Calculated properties

HfSe3 (P21/m) / r²SCAN+D4 / lattice thermal conductivity in r2SCAN with dispersion forces at 300 K in the best direction: 8.0 W/(m K) / share of the heat-carrying phonons' scattering that is by four-phonon collisions at 300 K by the Boltzmann equation in r2SCAN: 12 %